the study of adsorption in HSE06+D4 (starting from r²SCAN's structures) run on orthorhombic Ca2Ni2Cu(001) slab (Immm) finished: H adsorption energy (HSE06+D4) = -0.84 eV, energy of adsorption of CO from the D4-corrected HSE06 hybrid functional = -2.40 eV, HSE06+D4 adsorption energy difference ΔE_H* − ΔE_CO* = 1.56 eV
the study of adsorption in HSE06+D4 (starting from r²SCAN+rVV10's structures) run on CsSrAsTe3 (P21/c), (100) surface (remark: at this coverage) finished: H adsorption energy (HSE06+D4) = 0.89 eV